DFT results

Calculations on a Ga atom (bonded to 5 O; 3.81 Å from the defect) at interstitial H (charge -1; as H on metal; nearest metals Ga at 1.6 Å, Ga at 2.2 Å, In at 2.2 Å, Ga at 2.8 Å and Zn at 3.0 Å) in amorphous InGaZnO4 (cooled at 270 K/ps) with r2SCAN meta-GGA (remark: such values missed their lab check; a learned potential made the glass; usually not the lowest form at this charge) yield a C_Q(⁷¹Ga) of -18.0 MHz and an EFG asymmetry parameter η of 0.44.

Calculations on the reaction Ru(tmm)(CO)3 → Ru(tmm)(CO)2* + CO (Ru(tmm)(CO)3 = tricarbonyl(trimethylenemethane)ruthenium) on amorphous SiO2 with 4.1 Si-CH3 per nm² (1.45 nm² cell, gas at 10 Pa) with transition-state theory on r²SCAN+rVV10 (remark: this method missed its lab check on sticking probabilities; may include the release of crowding strain; one patch of a glass that a learned potential made; the saddle may be that of another motion; the slab may have a lower form) yield an Arrhenius activation energy at 250 °C, relative to the adsorbed state of 1.90 eV, a log10(A / s⁻¹) for the reaction from the adsorbed state at 250 °C of 14.8, a log10[k(250 °C)/s⁻¹] for the adsorbed precursor state reacting of -3.5, a base-10 logarithm of the reverse rate coefficient in s⁻¹ at 250 °C of 8.7 and a log10 of the fraction of impinging molecules that react at 250 °C of -16.2.